DFT results

CoPSe [Pbca], (001) surface, 16.6 Å film by HLE16 → calculated VBM–CBM gap 0.4 eV
chalcopyrite GaAgTe₂, Al incorporated on the Ag sublattice (Al_Ag), 1 in 8 by SevenNet-0 (machine-learned potential) → substitution energy -0.3 eV
(101) RuWV₄ surface [#123], 11.3 Å film by GGA-PBEsol → work function Φ 3.9 eV
(010) VAu₂BaSe₄ surface [#23], 7.8 Å film by HSE (remark: doubtful: this k-mesh is coarse for a metal) → ionisation energy 6.2 eV
Sr3MgP [Pm-3m], neutral Mg vacancy, 40-atom cell by GGA-PBEsol → D(E) averaged from about 0.4 eV below to about 0.4 eV above E_F 0.900 states/eV per atom
La2CoAg [P21/m] by MS-B86bl → D(E) averaged from about 0.2 eV below to about 0.2 eV above E_F 0.706 states/eV per atom
In₆Ir [#123], Ag incorporated on the Ir sublattice (Ag_Ir), 1 in 4 by GGA-PBEsol → D(E) averaged from about 0.4 eV below to about 0.4 eV above E_F 0.469 states/eV per atom
NbZr₂Te₆ [#12], 2D form, 2 layers by HISS → D(E) averaged from about 0.2 eV below to about 0.2 eV above E_F 0.355 states/eV per atom